Computed values

HSE06 hybrid DFT run on TaNbP4 (space group P-1) (remark: doubtful: it includes the strain energy of another functional's geometry) finished: ΔE_mix vs. C2/m NbP2 and C2/m TaP2 = -0.238 meV atom⁻¹